* clean Ru(0001) surface, loss peak (mostly the umbrella of CH3 bonded to N) in the infrared difference spectrum (after less before, reacting groups only, field normal to the surface, 20 cm-1 line width) of the step NMe2* → NMe* + CH3* (earlier: NMe2 is adsorbed alone), lateral cell size 1.0 nm²: r2SCAN+rVV10 (remark: not checked against measurements; the product may have lower forms) lost infrared intensity, normalised to one cell and quoted for a single line of matching height 3.1 km/mol
* Zn2SiO4 in non-crystalline form, reaction Zn-O + HF → Zn-F + H-O of one molecule with one Zn-O bond, representative Zn–O bond of 2.05 Å, attacked Zn 4-coordinated by O, leaving O bonded to 1 Si and 2 Zn at 104° and 116° to the bond, transition state: r2SCAN+rVV10 (remark: a learned potential made the glass; other bonds change too) distance of the departing oxygen atom from the attacked zinc atom 2.43 angstrom, separation between the Zn under attack and the incoming molecule's F 2.12 angstrom, F–H distance (F from the molecule, H the transferred atom) 1.52 angstrom, distance between the leaving-group oxygen and the transferring hydrogen 1.01 angstrom
* gaseous MoO(OH)Br3: ωB97X-D3(BJ) dipole moment μ 2.07 D
* dissociation of adsorbed CH3CH(CH3)CH3 into adsorbed CH3CH(CH2)CH3 and H on the Al/Ru-terminated RuAl(110) surface: rev-vdW-DF2 stretched C-H bond length in the TS geometry (bond breaking) 1.58 angstrom, modulus of the imaginary harmonic frequency of the transition structure on a rigid slab 925 cm⁻¹, q_ads(TS), net Bader charge -0.20 e, ΔZPE‡ (forward) -0.15 eV
* the reactant complex of the gas-phase ligand exchange Ni(acac)2 + Al(CH3)3 → Ni(acac)(CH3) + Al(acac)(CH3)2, triplet; acac: acetylacetonate: PW6B95-D3(BJ)//ωB97X-D3(BJ) (remark: not checked against measurements; a ground state's spin is unsure) enthalpy relative to the separated reactants at 298 K -110.0 kJ/mol
* VSi2 in P6222, Br migration by the interstitial mechanism, at rest Br takes a site of Si and pushes that atom out, at the highest saddle for diffusion in three dimensions, Br next to 2 V and 6 Si, host Si displaced off the lattice sites: r²SCAN vibrational quantum of Br for the lower of two modes orthogonal to the reaction coordinate (rigid host) 30 meV, upper local-mode energy ħω_⊥ of bromine transverse to the path (frozen host) 39 meV
* indium zinc oxide (amorphous, 1 In per 5 Zn), O atom (bonded to 4 Zn; 3.09 Å from the defect) at an O vacancy holding one H (charge -1; as H on metal; the missing O was bonded to 2 In and 2 Zn; nearest metals Zn at 1.8 Å, Zn at 2.0 Å, In at 2.3 Å, In at 2.7 Å and Zn at 3.4 Å): r²SCAN (remark: such values missed their lab check; a learned potential made the glass; it may ionize in a larger cell; metals trap two of the electrons, and in HSE06 such forms are almost never as stable as charge +1) ¹⁷O C_Q -1.52 MHz, electric field gradient asymmetry parameter 0.88
* initially bare amorphous InGaZnO4, then with 6.0 HCl per nm² added, recoil ejection of H2O from the surface, 2.936 eV center-of-mass recoil of H2O along the outward normal, with its O atom 1.87 Å below the highest atom and 1 O-Ga bond to the substrate, cell area 1.16 nm², T = 0 K, one trajectory: r2SCAN molecular dynamics (remark: may be off, as the trajectory didn't conserve energy well; a learned potential made the glass) m(H2O) within the atomic spheres at t = 10.3 fs 0.00 μB, m(H2O) within the atomic spheres at t = 20.8 fs 0.00 μB, m(H2O) within the atomic spheres at t = 35.8 fs 0.00 μB, m(H2O) within the atomic spheres at t = 55.3 fs 0.00 μB, m(H2O) within the atomic spheres at t = 80.8 fs 0.00 μB, m(H2O) within the atomic spheres at t = 110.8 fs 0.00 μB